Simulation summary

Q: What does DD-PBE0 on HSE06 geometries give for C on O's site next to Si on Zr's site in monoclinic ZrO2 (P21/c) (charge +1, spin 1/2, on the O site with 4 Zr at a mean 2.21 Å, about C1 symmetry, nucleus: Zr with 7 O at 2.02 to 2.41 Å, 3.39 Å from the atom with the most spin) (remark: this charge is never the stable one; the isotropic part is numerically unsure by about 3 MHz; the isotropic part lacks core polarization)?
A: The ⁹¹Zr Fermi contact term A_iso is -6.30 MHz.